At the ωB97M-V/SMD//B3LYP-D4 level, the wet-chemical oxidation of the Ge-Si bond in native-oxide-capped SiGe (Ge(OSiH3)3-SiH3 cluster) by aqueous H2O2 (with 3 extra water molecules treated explicitly, 1 mol L⁻¹ etchant, oxidation via a multistep mechanism) (remark: this method missed its lab check) shows an electronic energy of the reactant complex relative to the separated reactants of -38.2 kJ/mol, an electronic energy of the first transition state relative to the separated reactants (Si-O forms and H transfer) of -0.7 kJ/mol, an electronic energy of the first intermediate relative to the separated reactants (with the bond whole) of -2.2 kJ/mol, an electronic energy of the second transition state relative to the separated reactants (Ge-Si breaks) of 17.9 kJ/mol, an electronic energy of the second intermediate relative to the separated reactants (with the bond broken and nothing in its place) of -59.7 kJ/mol and an electronic energy of the third transition state relative to the separated reactants (Ge-O forms, O-O breaks and H transfer) of 0.6 kJ/mol.